Simulation summary

## PdSeS [P2$_1$3]
TPSS results
remark: doubtful: it includes the strain energy of another functional's geometry
mixing energy relative to PdSe$_2$ and PdS$_2$ in the Pa-3 structure: 18.35 meV/atom